First-principles data

- Na₂HCl (space group P4/mmm): LDA formation enthalpy -1.14 eV/atom
- Fe2In (space group P-3m1): WC net magnetization 1.59 Bohr magnetons per atom
- InAlSbAs (space group Pmm2): r²SCAN formation enthalpy -0.35 eV/atom
- Hf4GaO8 (space group F-43m), -0.5% biaxial strain in the (001) plane: HSE06 calculated band gap 0.00 eV